Q: What does r2SCAN+U give for CrHfNbO6 in P42nm?
A: The bulk modulus is 225 GPa.

Q: What does r²SCAN give for Ho3Os4Si13 in Pm-3n?
A: The bulk modulus is 153 GPa.

Q: What does r²SCAN give for Sc3Mg2Ag in P4/mmm?
A: The bulk modulus is 60 GPa.

Q: What does r²SCAN give for Ca3Ga2P4 in Pnnm?
A: The bulk modulus is 57 GPa.

Task: estimate the r2SCAN+rVV10 result for C16H23N3O6 in P1.
Answer: bulk modulus 14 GPa

Task: estimate the r²SCAN result for YRu2P2 in I4/mmm.
Answer: bulk modulus 171 GPa

Task: estimate the r2SCAN+rVV10 result for alpha-BiBr in C2/m.
Answer: bulk modulus 19 GPa

Task: estimate the r²SCAN result for Y4CPSe2 in P2/m.
Answer: bulk modulus 93 GPa

Task: estimate the r²SCAN result for Nb14PtSn in Cmmm.
Answer: bulk modulus 181 GPa

Task: estimate the r²SCAN result for Sc4IrCu3 in R-3m.
Answer: bulk modulus 112 GPa

Task: estimate the r²SCAN result for ZrTi2N4 in Cmcm.
Answer: bulk modulus 259 GPa

Task: estimate the r²SCAN result for Y12MgCu6 in Im-3.
Answer: bulk modulus 55 GPa